[TASK] AuCs₂As [Cmcm, no. 63]: orientationally averaged effective hole mass (harmonic average) = 1.244 m_0
[DFT-r2SCAN] AuBiOS [Cmme], N substituting for O, 12.5% N: D(E) averaged from about 0.4 eV below to about 0.4 eV above EF = 0.130 states/eV per atom
[DFT-HSE06] SnGe₄Se₄Te [Cm, no. 8], neutral Ge vacancy (site 3 of 4), 30-atom supercell, referenced to the pure elements (remark: doubtful: it includes the strain energy of another functional's geometry): energy of formation = -0.01 eV
[DFT-r2SCAN] CaO₃(010) slab [Aea2, no. 41], film thickness 9.1 Å: theoretical Eg^dir = 2.989 eV
[DFT-r2SCAN] FeCaO₂Cl [C2/m, no. 12], Na substitutional on Ca, 1 in every 6 substituted (remark: not the ground state): lattice parameter a = 9.996 Å, unit-cell parameter b = 3.818 Å, lattice constant c = 8.703 Å, average nearest-neighbor distance at the 3-coordinate dopant site = 2.407 Å, volume change per atom = -1.175 %
[MS-PBEl] WHf₂Si₂ [P4/mbm, no. 127] (remark: doubtful: it includes the strain energy of another functional's geometry): formation energy from the elements = -0.66 eV/atom
[DFT-HSE06] Hf2S2TeSe, sheet: ionization energy = 5.85 eV
[N12] AlCu₂Ca(101̄0) slab [P6₃/mmc, no. 194], film thickness 10.9 Å (remark: doubtful): D(E) averaged from about 0.2 eV below to about 0.2 eV above EF = 0.456 states/eV per atom